First-principles data

Crystal; System; Method; Remark; Base-10 logarithm of the uptake rate on Mo(110) relative to HfO2 at 250 °C; Base-10 logarithm of the uptake rate on Mo(110) relative to HfO2 at 400 °C; Base-10 logarithm of the uptake rate on Mo(110) relative to HfO2 at 550 °C
clean molybdenum (110) versus OH-terminated amorphous HfO2 (6.7 OH/nm²); initial uptake of MoO2Cl2 with no inhibitor, precursor partial pressure 10 Pa; transition-state theory on rev-vdW-DF2//r2SCAN+rVV10 (no better than guessing on published processes); "this method missed its lab check on sticking probabilities; first steps on ideal surfaces, not a film's selectivity; one patch of a glass that a learned potential made; this approach missed its lab check on selectivity; uptake on Mo(110) may be too high"; 0.0; 0.1; 0.4